Simulation summary

compound  space group  system  theory  remark  result
tetragonal ordered PtIn1.5Ga0.5  #115  at 3 GPa  GGA-PBE  -  DOS within ~0.2 eV of EF 0.395 states/eV per atom
SiSI2  C2/m  +1.5% uniaxial strain along [010]  r²SCAN  -  DOS within ~0.2 eV of EF 0.452 states/eV per atom
NiAs-type TiS  -  +3% uniaxial strain along [11-20], other dimensions held  GGA-PBEsol  -  DOS within ~0.2 eV of EF 0.582 states/eV per atom; ΔE vs. the undeformed cell 7.216 meV per atom; tension-positive uniaxial stress 6.208 GPa
CoPtO2  R-3m  -  r²SCAN  -  DOS within ~0.2 eV of EF 0.941 states/eV per atom; ⟨vF⟩ 2.223 10⁵ m/s
cubic Hf2Ni  #225  -  GGA-PBEsol  -  DOS within ~0.2 eV of EF 1.528 states/eV per atom; ⟨vF⟩ 2.842 10⁵ m/s
GeTe2  -  sheet  GGA-PBE  doubtful  DOS within ~0.2 eV of EF 0.373 states/eV per atom
monoclinic ordered Zr0.5Ti0.5Si0.5Ge0.5  #6  at 12 GPa  r²SCAN+rVV10  -  DOS within ~0.2 eV of EF 0.225 states/eV per atom
tetragonal InThTe  #129  -  GGA-PBEsol  -  DOS within ~0.2 eV of EF 0.545 states/eV per atom; Voigt–Reuss–Hill shear modulus 35.75 GPa; VRH Young's modulus 92.52 GPa; elastic constant C11 116.4 GPa; elastic constant C12 80.80 GPa; elastic constant C13 51.26 GPa
orthorhombic AlNi2As  #26  +2% biaxial strain in the (100) plane  GGA-PBEsol  -  DOS within ~0.2 eV of EF 0.372 states/eV per atom; ΔE vs. the undeformed cell 4.934 meV per atom; mean biaxial stress (tension positive) 2.985 GPa
Ta  Im-3m  +1% biaxial strain in the (001) plane  r²SCAN  -  DOS within ~0.2 eV of EF 1.291 states/eV per atom; ⟨vF⟩ 5.979 10⁵ m/s
cubic NiGe  #221  -  DFT-LDA  -  DOS within ~0.2 eV of EF 0.457 states/eV per atom; ⟨vF⟩ 6.904 10⁵ m/s
CoAl3  Pm-3m  -1.2% uniaxial strain along [111]  GGA-PBEsol  -  DOS within ~0.2 eV of EF 0.371 states/eV per atom; ΔE vs. the undeformed cell 1.145 meV per atom; tension-positive uniaxial stress -2.308 GPa
Na3Hg  Fm-3m  at 6 GPa  rVV10  -  DOS within ~0.2 eV of EF 0.378 states/eV per atom; ⟨vF⟩ 8.447 10⁵ m/s
orthorhombic WTiO5  #38  +2.4% biaxial strain in the (010) plane, other dimensions held  r²SCAN  doubtful  DOS within ~0.2 eV of EF 0.051 states/eV per atom
orthorhombic W2VSi6  #69  -  optB86b-vdW  -  DOS within ~0.2 eV of EF 0.320 states/eV per atom
trigonal ordered Ga0.25Al0.75As  #164  -3.6% biaxial strain in the (11-20) plane, other dimensions held  RPBE  -  DOS within ~0.2 eV of EF 0.243 states/eV per atom